Simulation summary

Task: estimate the DD-PBE0 on HSE06 geometries result for Mn on Hf's site in monoclinic HfO2 in P21/c (charge -2, spin 5/2, about C1 symmetry).
Answer: total net spin on hafnium atoms 0.04 electrons, total net spin on manganese atoms 4.65 electrons and total net spin on oxygen atoms 0.31 electrons

Task: estimate the PBEsol on HSE06 geometries result for an O vacancy in zircon-type hafnium(IV) silicate (q = +1, S = 1/2, approximate Cs symmetry) (remark: this charge is never the stable one).
Answer: total net spin on hafnium atoms 0.14 electrons, total net spin on oxygen atoms 0.36 electrons and total net spin on silicon atoms 0.50 electrons

Q: What does HSE06 hybrid DFT give for an O–O defect pair (Oᵢ–Oᵢ) in monoclinic hafnium zirconate in Pc (spin-1/2 center of approximate C1 symmetry in the -1 charge state, polar o-phase, Hf and Zr ordered on alternate (001) planes) (remark: this charge is never the stable one)?
A: The total net spin on hafnium atoms is 0.01 electrons, the total net spin on oxygen atoms is 1.02 electrons and the total net spin on zirconium atoms is -0.02 electrons.